| formula | case | method | shortest Ti-O distance to the leaving ligand in the reactant [Å] | largest Ti-O separation between the centre and the leaving ligand in the reactant [Å] | total Mayer-Wiberg bond order to the leaving ligand | net charge on the dissociating ligand in the undissociated reactant from Bader analysis [e] | De (frozen fragment geometries) [kJ mol⁻¹] |
|---|---|---|---|---|---|---|---|
| gas-phase reaction Ti(NMe2)3(acac) → Ti(NMe2)3 + acac | acac: acetylacetonato | PBE0-D3(BJ) | 2.045 | 2.104 | 0.76 | -0.74 | 547 |